Computed values

At the PET-OMAD-S (machine-learned potential) level, WNbO5 (Amm2, #38) shows a Debye temperature ΘD from the average sound velocity of 464.8 K.